First-principles data

SevenNet-l3i5+D3(BJ) (machine-learned potential) gives a two-dimensional crystal of In5GaSe4S2 [Cm, monoclinic] (number of layers: 2) a cleavage energy of 0.27 J/m².

GGA-PBEsol predicts that a (11-20)-oriented surface of tin silicide (SnSi5) [P3m1, trigonal] (H-terminated 6.0 Å slab) has a calculated band gap of 1.38 eV.

r²SCAN gives In6NP5 [P2, monoclinic] a calculated maximum bandgap in the neighbourhood of the Fermi energy of 0.288 eV and a calculated energy gap between occupied and unoccupied states of 0.288 eV.

GFN1-xTB (tight binding) gives Cl substituting for S (site 4 of 4) in ZrTi2SnS8 [C2/m] (6.25% Cl) (remark: doubtful: it relaxed to a cell whose proportions differ from the given one's by over 8%) an electronic DOS in a window of about ±0.4 eV centered on the Fermi energy of 0.471 states/eV per atom.

GGA-PBEsol gives intermetallic AuSn2 (111) [Fm-3m, cubic] (thickness t = 7.7 Å) a calculated band gap of 0.00 eV. When bulk AuSn2 (Pbca) is measured, the band gap is 0 eV (a metal, no gap).

GGA-PBE predicts that a two-dimensional crystal of SnGeRhVTe6 has a calculated band gap of 0.00 eV.

GGA-PBEsol gives the (110) surface of Sc2PtZn [Fm-3m] (9.3 Å film) an electronic DOS in a window of about ±0.2 eV centered on the Fermi energy of 0.772 states/eV per atom.

GGA-PBE gives Nb on the Hf site (NbHf) in ordered SrHf0.5Ti0.5O3 [I4/m, tetragonal] (substitution level 1/4) (remark: doubtful: the moment doesn't fit the electron count, so bands are partly filled on this k-mesh) a total spin moment m_s of the cell of 0.545 Bohr magnetons and a max. atomic spin moment m_s of 0.166 Bohr magnetons.